formula & space group & case & functional & remark & result \\
\hline
silicon carbodiimide nitride & Aea2 & substitutional tin on the carbon site & r2SCAN with HSE06 band edges & - & ZPL (e⁻ capture at q = 0) 3.01 eV; structural relaxation energy after a defect of charge 0 captures an electron 1.45 eV; mean phonon energy ħω for electron capture at q = 0 61 meV; lower bound on the electron–phonon coupling strength (Huang–Rhys S) for electron capture at defect charge 0 24.0; classical barrier height E$_b$ for radiationless electron capture at defect charge 0 0.41 eV; PL band width W(300 K) for electron capture by the 0 state 0.77 eV \\
ordered Ga$_{0.5}$Al$_{0.5}$Sb & P$\bar{4}$m2 & substitutional hafnium on the aluminum site, alloy with an ordered atomic arrangement & r2SCAN+rVV10 with HSE06 band edges & this method missed its lab check on levels & ZPL energy for hole capture by the 0 charge state 0.83 eV; E$_{rel}$ (h⁺ capture at q = 0) 0.05 eV; full width at half maximum of the emission band at 300 K for hole capture at charge 0 0.12 eV \\